Calculated properties

B2GP-PLYP-D3(BJ)//ωB97X-D3(BJ) gives dissociative electron capture by gaseous COCl2 to give ClCO + Cl⁻ (remark: not checked against measurements) a thermodynamic threshold (T = 0 K) of -0.34 eV.
r2SCAN on r2SCAN+rVV10 geometries predicts that the reaction Si-H + H2 → Si-H + H2 of one molecule with one Si-H bond in silicon (amorphous, hydrogenated, 10 at.% H, cell formula H12Si108) (lowest found in a search over such bonds) (remark: barely checked against measurements; a learned potential made the glass; some cells of the glass have a lower form; probably about 0.2 eV too low, to judge by coupled cluster on molecules; a higher saddle may lie on the way) has an E(TS) − E(free molecule) − E(empty glass) of 2.00 eV.
RPBE + harmonic transition-state theory on rescaled rev-vdW-DF2 geometries and vibrations predicts that B migration (inward) at CoSi2(111) (Si termination) (2.0 B atoms/nm², from its most stable site on the surface to that up to 2.58 Å deep) (remark: not checked against measurements; the thin clean slab is slightly more stable with its upper planes slid) has a common logarithm of the first-order rate constant (s⁻¹) at 200 °C of -1.8, a common logarithm of the first-order rate constant (s⁻¹) at 300 °C of 0.7 and a common logarithm of the first-order rate constant (s⁻¹) at 400 °C of 2.5.
r2SCAN+rVV10 predicts that the (10-10)-oriented 180° domain wall in AlP with the wurtzite structure (the zigzag inversion boundary IDB*, at -3% biaxial strain across the polar axis) (remark: not checked against measurements; small changes of the gap are unreliable) has a calculated bandgap (of a single domain, on the supercell's k-mesh) of 2.16 eV, a calculated bandgap (with the walls, on the supercell's k-mesh) of 2.17 eV, a valence band maximum referenced to the monodomain VBM of -0.02 eV and a conduction band edge energy referenced to the single-domain conduction band edge of -0.01 eV.